Simulation summary

At the GAM level, VMoB2 (space group Pm) shows an electronic density of states near the Fermi level (within about 0.4 eV) of 0.453 states/eV per atom.
According to vdW-DF-cx, NbGeC2 (space group P3m1) has an electronic density of states near the Fermi level (within about 0.4 eV) of 0.338 states/eV per atom.
At the BEEF-vdW level, Ta3WSi2C6 (space group P3m1) shows an electronic density of states near the Fermi level (within about 0.4 eV) of 0.391 states/eV per atom.
According to BEEF-vdW, Ag3Ga2BiSe6 (space group C2/m) (on the lattice of Ag3InGa2Se6) has an electronic density of states near the Fermi level (within about 0.4 eV) of 0.165 states/eV per atom.
According to BLYP, TiVO4 (space group Pmc21) (biaxially strained by -0.75% in the (001) plane) has an electronic density of states near the Fermi level (within about 0.4 eV) of 0.210 states/eV per atom, a DOS spin polarization near E_F of 80.83 % and a largest on-site spin moment of 0.978 μB.
At the HISS+SOC level, Hf4MnGa (space group P4/mcc) shows an electronic density of states near the Fermi level (within about 0.4 eV) of 0.717 states/eV per atom.
At the DFT (LDA) level, YSi3 (space group Pm-3m) shows an electronic density of states near the Fermi level (within about 0.4 eV) of 0.422 states/eV per atom, an arithmetic mean of the Voigt and Reuss shear moduli of 56.00 GPa, a modulus of elasticity (Hill average) of 140.7 GPa, an elastic stiffness c11 of 146.4 GPa, an elastic stiffness c12 of 70.15 GPa and an elastic stiffness c13 of 71.13 GPa.
According to HSE12, FeCo4Ni8 (space group C2/m) has an electronic density of states near the Fermi level (within about 0.4 eV) of 0.288 states/eV per atom, a DOS spin polarization near E_F of -33.07 % and a largest on-site spin moment of 3.390 μB.